Simulation summary

rhombohedral O3PPu3 (R-3) was studied in HSE06, where its computed Eg^dir equals 0.42 eV. Within r²SCAN+rVV10, rhombohedral O3SiSn (R-3) is found to have a volume per atom of 13.3 Å3/atom.